| Compound | Symmetry | Case | Functional | Remark | Result |
|---|---|---|---|---|---|
| gas-phase dissociative electron attachment e⁻ + SiF2(NHMe) → SiF(NHMe) + F⁻ | - | - | PBE0-D3(BJ)//ωB97X-D3(BJ) | not checked against measurements | 0 K thermochemical threshold energy 1.28 eV |
| SO2 adsorbed on α-cristobalite SiO2(101) with 2.4 OSiMe3 and 2.4 OH per nm² | - | coverage 0.61 per nm², intact | r²SCAN+rVV10 | distant slab atoms move, so it may depend on the cell's size; one of several forms of this termination; at best metastable, as a reacted form is lower in r2SCAN+rVV10 | d_min(H···O) for O-H···O hydrogen bonds donated by the surface 1.85 Å; largest change in d(S–O) from the free to the adsorbed molecule 0.010 Å |
| fluorinated silicate glass (SiOF) containing 7 at.% F (Si₃₆F₈O₆₈ cell) | - | reaction Si-F + HBr → Si-Br + HF of one molecule with one Si-F bond, at one 1.58 Å Si–F bond selected for a low transition-state energy, attacked Si coordinated by 1 F and 3 O, leaving F by 1 Si | PBE0-D3(BJ) on r²SCAN+rVV10 geometries | the glass is a bond-switching model | calculated Γ-point band gap of the cell before the molecule is introduced 8.45 eV; calculated Γ–Γ gap of the periodic cell at the reactant-complex geometry 7.05 eV; calculated supercell bandgap at the Γ point in the transition state 7.25 eV; calculated zone-center band gap of the reacted supercell 7.56 eV |
| a-HfO₂ (6.7 OH/nm²) | - | reaction Ru(chd)(CO)3 → Ru(chd)(CO)2* + CO (Ru(chd)(CO)3 = tricarbonyl(1,3-cyclohexadiene)ruthenium), supercell area of 1.19 nm² | r²SCAN+rVV10 | not checked against measurements; one patch of a glass that a learned potential made | E(adsorbed products) − E(separated reactants) 0.12 eV; reaction energy including product desorption, relative to the separated reactants 0.27 eV; reaction energy for desorption of the gaseous product 0.14 eV |
| SiCl(CH₃)₃(ads) → SiCl(CH₃)₂(ads) + CH₃(ads) on Ir(111) | - | - | harmonic transition-state theory on r²SCAN+rVV10//rev-vdW-DF2 | the same calculation in rev-vdW-DF2 missed its lab check on barriers; a lower path, on which other bonds change too, may exist | log10 of the forward rate constant in s⁻¹ at 200 °C -3.5; log10 of the forward rate constant in s⁻¹ at 300 °C -0.9; log10 of the forward rate constant in s⁻¹ at 400 °C 1.0; log10 kb (s⁻¹ per site, unit coverages) at 300 °C -11.2; log10 of the reaction probability per incident gas molecule at 300 °C -10.0 |
| diamond cubic silicon | Fd3̄m, No. 227 | complex formed by Ag on a lattice site and H in an interstitial position, net spin moment: 1 μB for charge +1, 2 μB for charge 0 | DD-r²SCAN | the spin is unsure | charge-state transition level (+/0) referenced to the VBM 0.18 eV; charge-state transition level (+/0) under the CBM 0.97 eV |
| non-crystalline In–Ga–Zn oxide with [In]:[Ga]:[Zn] = 3:1:2 | - | O atom (bonded to 2 In and 1 Ga; to 3 In and 1 Ga without the defect; 3.12 Å from the defect) at an O vacancy (charge 0; the missing O was bonded to 2 In, 1 Ga and 1 Zn; nearest metals In at 1.5 Å, In at 1.7 Å, Ga at 2.3 Å, Zn at 2.9 Å and Ga at 3.4 Å) | r2SCAN | such values missed their lab check; a learned potential made the glass; includes a lasting rearrangement of the glass | ¹⁷O QCC (C_Q) -3.83 MHz; quadrupole asymmetry parameter η 0.16 |
| bare alpha-Al₂O₃ (0001) | - | C atom (in C4H12NSi; bonded to 3 H and N; one of 2 alike) of the adsorbed product of the step SiMe2(NMe2)2 → SiMe2(NMe2)* + NMe2*, θ = 0.73 nm⁻² | r²SCAN+rVV10 | the product may have lower forms | C–H bond length 1.09 Å; C–N bond length 1.49 Å; z coordinate relative to the highest non-hydrogen atom of the slab without adsorbate 2.8 Å |
| Ti(ads) on the FeB-type TiSi(001) surface (Si/Ti termination) | - | ideal surface with the energetically preferred termination | r2SCAN | this method missed its lab check on pure metals' adatoms; its lowest form is Ti on Si's site plus Si adatom; may include the magnetism of the slab's underside; uses lower magnetic states in which it wasn't relaxed; this ideal face wouldn't be stable in equilibrium | Em∥, migration barrier in the [010] direction 0.43 eV; total activation energy of diffusion (E_form + E_mig) in the [010] direction, stoichiometric crystal at 300 °C 1.94 eV; hopping barrier along [010] measured from the deepest metastable state on the hop path 0.23 eV |
| gas-phase dissociative electron attachment e⁻ + iPrNH2 → iPr⁻ + NH2 | - | parent molecule: isopropylamine | r²SCAN-D4//ωB97X-D3(BJ) | not checked against measurements | 0 K thermochemical threshold energy 3.64 eV |
| ZnEt2 adsorbed on bare monoclinic ZrO2(-111) | - | molecular adsorption, coverage 0.75 nm⁻² | HSE06-D3//r²SCAN+rVV10 | not checked against measurements | E_ads (negative for stable adsorption) -1.67 eV |
| fragmentation of adsorbed Al(CH₃)₃I into Al(CH₃)₂I and CH₃ adspecies on Al-terminated Al₃Ta(110) | - | - | harmonic transition-state theory on r²SCAN+rVV10//rev-vdW-DF2 | the same calculation in rev-vdW-DF2 missed its lab check on barriers; only an estimate, as no saddle converged | log10 of the forward rate constant in s⁻¹ at 200 °C 7.1; log10 of the forward rate constant in s⁻¹ at 300 °C 8.1; log10 of the forward rate constant in s⁻¹ at 400 °C 8.8; log10 kb (s⁻¹ per site, unit coverages) at 300 °C 2.4 |
| Ni₄ZrP₂ | P4₂/mnm, No. 136 | relaxed using the r2SCAN functional | PBEsol | - | a-axis ρ₀λ figure of merit in the constant-mean-free-path approximation 12.8 ×10⁻¹⁶ Ω m²; resistivity–mean free path product for transport along c, constant-λ approximation 10.9 ×10⁻¹⁶ Ω m²; ρλ product (constant mean free path, from the direction-averaged conductivity) 12.1 ×10⁻¹⁶ Ω m² |
| gas-phase reaction TaCl4(Me-amd) → TaCl3(Me-amd) + Cl | - | Me-amd: N,N'-dimethylacetamidinato | ωB97M-V//PBE0-D3(BJ) | - | BDE_298 367.0 kJ/mol; ΔGr at 298 K and 1 bar 326 kJ/mol; ΔGr at 500 K and 1 bar 297 kJ/mol; ΔGr at 700 K and 1 bar 267 kJ/mol |
| Mo vacancy near the interface of h-BN on monolayer MoS2 | - | z = 3.1 Å into the ML MoS₂ from interface 2, site with 6 S nearest neighbours | HSE06+D3(BJ) | one site in one model; one charge is only metastable; the carrier is trapped on other atoms nearby; not converged with the cell's size; this method missed its lab check | vertical level above valence band of monolayer MoS2 (charge -2 to -3) 2.62 eV; E_relax after vertical transition (-2 → -3) 0.10 eV; vertical level above valence band of monolayer MoS2 (charge -3 to -2) 2.47 eV; E_relax after vertical transition (-3 → -2) 0.05 eV; offset ΔQ of the potential energy minima in the configuration coordinate diagram, -2/-3 2.4 amu^½ Å |
| Chevrel-phase YMo6S8 | R-3 | r2SCAN structure | PBEsol | - | ballistic conductance per unit area across the (0001) plane 0.248 ×10¹⁵ S/m²; ballistic conductance per unit area across the (101̄0) plane 0.100 ×10¹⁵ S/m²; ballistic conductance per unit area across the (112̄0) plane 0.100 ×10¹⁵ S/m²; ballistic conductance per unit area across the (101̄1) plane 0.163 ×10¹⁵ S/m² |
| OH-terminated a-MoO₃ (4.1 OH/nm²) as a model for molybdenum native oxide | - | inhibitor layer of pyridine (bound by pyridine → C5H4N* + H*), supercell area of 1.46 nm² | rev-vdW-DF2//r²SCAN+rVV10 | r2SCAN+rVV10 missed its lab check on layers' densities and losses; its electronic state is in doubt; not fully relaxed; one more molecule would fit; one patch of a glass that a learned potential made; sensitive to the site; some protons have moved; this layer may not form | saturation uptake per unit area, until sites run out or further molecules gain over 1.0 eV less than the first 1.4 molecules per nm² |
| amorphous InGaZnO4 of low density (5.24 g/cm³) | - | Ga atom (bonded to 4 O; 2.76 Å from the defect) at an O vacancy (charge +2; the missing O was bonded to 2 Ga and 1 Zn; nearest metals Zn at 1.7 Å, Ga at 2.6 Å, Ga at 2.8 Å, Ga at 3.6 Å and Ga at 3.7 Å) | LAK on r²SCAN geometries | such values missed their lab check; a learned potential made the glass; includes a lasting rearrangement of the glass | ⁷¹Ga quadrupole coupling constant (C_Q) 16.4 MHz |
| Si₀.₅Ge₀.₅(100) (2×1) reconstruction with one H on each atom of the dimers | - | cell area 1.23 nm² | r²SCAN+rVV10 | one random arrangement of the alloy | slab VBM vs. vacuum -5.04 eV; CBM of the slab vs. vacuum -3.58 eV |
| free pair of neutral calcium and iron atoms | - | lowest state found, E(AB) − E(A) − E(B) | scalar-relativistic ωB97M-V | not checked against measurements | interaction potential at an internuclear distance of 1.1 Å 37.86 eV; interaction potential at an internuclear distance of 1.2 Å 23.65 eV; interaction potential at an internuclear distance of 1.3 Å 14.84 eV; interaction potential at an internuclear distance of 1.4 Å 9.380 eV; interaction potential at an internuclear distance of 1.5 Å 5.979 eV; interaction potential at an internuclear distance of 1.6 Å 4.065 eV |
| Cl atom loss from gaseous GaCl₃(NH₃) to form GaCl₂(NH₃) | - | - | B2GP-PLYP-D3(BJ)//ωB97X-D3(BJ) | not checked against measurements | energy required to break the bond at T = 0 K 4.49 eV |
| gallium(III) arsenide | F4̄3m, No. 216 | tensile loading in the [110] direction, uniaxial stress state | RPBE | not checked against measurements | engineering tensile strain at peak stress 25 % |
| F-43m phase of InAs with Al-for-In substitution at 6.25% of the In positions (doping level 1.1×10²¹ cm⁻³) | - | periodic dopant array, charge state q = 0, cell fixed to the undoped r2SCAN+rVV10 lattice, no SOC | LAK on r²SCAN geometries | not checked against measurements | impurity scattering potential for electrons (rms matrix element times cell volume) at q = 1.03 Å⁻¹ and 1.19 eV from the conduction band edge 10 eV Å³ |
| gaseous SbFCl | - | name: chlorofluoroantimony | ωB97X-D3(BJ) | - | zero-point energy 0.074 eV |